Q: What does PET-OMAD-S (machine-learned potential) give for Ta3NbS10 [P1, triclinic]?
A: The heat of formation is -0.78 eV/atom.

Task: estimate the DFT-r2SCAN result for La2CoIr3 [R-3m, rhombohedral].
Answer: heat of formation -0.57 eV/atom

Task: estimate the BLYP result for Sr4SnPbS6 [C2, monoclinic] (remark: doubtful: it includes the strain energy of another functional's geometry).
Answer: heat of formation -1.86 eV/atom

Q: What does MACE-MPA-0 (machine-learned potential) give for PdPt3Se8 [R-3, rhombohedral]?
A: The heat of formation is -0.24 eV/atom.

Task: estimate the r2SCAN+rVV10 result for Ba3NiRu2Ir3Sb6 [F222] (remark: doubtful: it includes the strain energy of another functional's geometry).
Answer: heat of formation -0.53 eV/atom

Q: What does DFT-r2SCAN give for Zr2RuPd [P4/mmm, tetragonal]?
A: The heat of formation is -0.65 eV/atom.

Q: What does r2SCAN+D3(BJ) give for valentinite (Sb2O3) (remark: doubtful: it includes the strain energy of another functional's geometry)?
A: The heat of formation is -1.49 eV/atom.
In the lab, it shows a formation enthalpy of -709 kJ/mol (α, orthorhombic).

Q: What does AM05 give for Ag2AlGaTe4 [I-4, tetragonal] (remark: doubtful: it includes the strain energy of another functional's geometry)?
A: The heat of formation is -0.26 eV/atom.

Q: What does DFT-r2SCAN give for Mg3La3Cu3As2P4 [Cm, monoclinic]?
A: The heat of formation is -1.05 eV/atom.

Q: What does DFT-PBEsol give for Sc7TiMo2Al6 [C2, monoclinic]?
A: The heat of formation is -0.37 eV/atom.

Task: estimate the DFT-r2SCAN result for EuHBr [P4/nmm].
Answer: heat of formation -1.64 eV/atom

Task: estimate the MACE-MPA-0+D3(BJ) (machine-learned potential) result for a 2D form of SbSeO [C2, monoclinic] (1-layer).
Answer: heat of formation -0.71 eV/atom

Task: estimate the DFT-HSE06 result for FrCrSe2 [R-3m, rhombohedral] (remark: doubtful: it includes the strain energy of another functional's geometry).
Answer: heat of formation -0.97 eV/atom

Task: estimate the DFT-r2SCAN result for Y4HfRh5 [P4/mmm, tetragonal].
Answer: heat of formation -0.90 eV/atom

Q: What does DFT-HSE06 give for TiMoGe4 [F222, orthorhombic] (remark: doubtful: it includes the strain energy of another functional's geometry)?
A: The heat of formation is -0.26 eV/atom.

Q: What does PET-OMAD-S (machine-learned potential) give for Pd2Al [Pnma, orthorhombic]?
A: The heat of formation is -0.84 eV/atom.